| compound | space group | system | functional | remark | phonon-limited resistivity at 300 K [μΩ cm] |
|---|---|---|---|---|---|
| Sr2Cu | Fm-3m | on the lattice of Sr2Rh | DFT (PBEsol) | doubtful | 69.7 |
| Rh₃Pt | Pmm2, orthorhombic | - | r2SCAN meta-GGA | - | 16.6 |
| MoTi₅Si₂ | P4̄m2, tetragonal | - | DFT (PBEsol) | doubtful | 110.4 |
| AlPd₅Hf | P4/mmm, tetragonal | - | r2SCAN meta-GGA | - | 6.3 |
| HfZnCuAl | F-43m | - | r2SCAN meta-GGA | - | 21.7 |
| YLaCa₂ | P4mm, tetragonal | - | DFT (PBEsol) | - | 103.3 |
| VGe2 | I4/mmm | - | DFT (PBEsol) | - | 12.7 |
| TiWSiGe₃ | Cm, monoclinic | - | r2SCAN meta-GGA | - | 14.6 |
| Sc₂MgO | R3̄m, rhombohedral | - | r2SCAN meta-GGA | - | 49.4 |
| ZrTaN₂ | P6̄2m, hexagonal | cell parameters taken from TaNbN₂ | DFT (PBEsol) | - | 16.9 |
| Cu₃Ca₂Si | R3̄m, rhombohedral | cell parameters taken from Ca₂Ir₃Si | r2SCAN meta-GGA | - | 19.7 |
| SnGaAu | F4̄3m, cubic | - | DFT (PBEsol) | - | 15.0 |
| LiV₃ | Cmmm, orthorhombic | - | DFT (PBEsol) | - | 42.8 |
| GaAuLi₂ | F4̄3m, cubic | - | r2SCAN meta-GGA | - | 8.7 |
| PtRuCuAl | P42/mmc | on the lattice of PtAgCuAl | DFT (PBEsol) | - | 50.9 |
| ordered Sr₁.₅Ca₀.₅Mg | P4/mmm, tetragonal | cell parameters taken from Ba₃CaMg₂ | DFT (PBEsol) | - | 30.8 |